Langmuir–Hinshelwood step cyclo[C(CH)CCCHCH(O)](a) + O(a) → cyclo[C(CH)CCCCH(O)](a) + OH(a) over Ir(100); harmonic transition-state theory on optB88-vdW//rev-vdW-DF2 (remark: the same calculation in rev-vdW-DF2 missed its lab check on barriers); base-10 logarithm of the per-site forward rate constant in s⁻¹ at 200 °C and unit coverages: -2.7; base-10 logarithm of the per-site forward rate constant in s⁻¹ at 300 °C and unit coverages: 0.0; base-10 logarithm of the per-site forward rate constant in s⁻¹ at 400 °C and unit coverages: 1.9; lg(k_rev/s⁻¹) at 300 °C, site-normalised, unit coverages: 4.0
the reaction SiH3CH3* → CH3* + SiH3* on Si-terminated CoSi2(111) precovered with 3.4 acac per nm², 1.49 nm² cell, acac: acetylacetonate; harmonic transition-state theory on r²SCAN+rVV10//rev-vdW-DF2 (remark: the same calculation in rev-vdW-DF2 missed its lab check on clean surfaces' barriers; the surface itself rearranges; the layer has a lower arrangement that the search missed; the layer rearranges into a higher form than its reference, and a lower one may exist; the barrier may be too low, as DFT didn't follow the whole path); 200 °C forward rate constant, log10(k/s⁻¹): -5.7; 300 °C forward rate constant, log10(k/s⁻¹): -2.6; 400 °C forward rate constant, log10(k/s⁻¹): -0.5